[B3PW91] PbSiCl6 in C2: theoretical minimum direct band gap = 5.125 eV
[GW (G0W0 from PBEsol)] MgCdZn2O4 in P3m1: theoretical minimum direct band gap = 1.262 eV
[GGA-PBE] cubic strontium titanium oxide in Pm-3m, at a pressure of 4 GPa: theoretical minimum direct band gap = 2.234 eV; vs observed: SrTiO3 (cubic perovskite, Pm-3m) at ambient pressure: smallest direct gap 3.75 eV
[HSE06@PBE] MgAl2SnO6 in R32, at 8 GPa: theoretical minimum direct band gap = 3.428 eV
[GGA-PBE] Cs3ZnCl5 in I4/mcm, in the Rb3ZnCl5 lattice: theoretical minimum direct band gap = 4.699 eV
[PBEsol0] Li2TaNbO6 in R3, (0001) plane strained biaxially by +1.6%: theoretical minimum direct band gap = 5.684 eV
[HSEsol] lanthanum dititanate (La2Ti2O7) in Cmc21: theoretical minimum direct band gap = 4.663 eV; vs observed: La2Ti2O7 (monoclinic perovskite, P21): band gap 3.8 eV
[HSE06@PBE] H2CdGeO4 in Pm: theoretical minimum direct band gap = 3.209 eV